Computed values

Calculations on W4IrPt3 in Fmm2 (under uniaxial strain of +1.6% in the [010] direction, other dimensions fixed) with BEEF-vdW yield a calculated band-gap energy of 0.00 eV.
Calculations on LiAgIn2Se4 in Aem2 with HSE yield a calculated band-gap energy of 0.68 eV.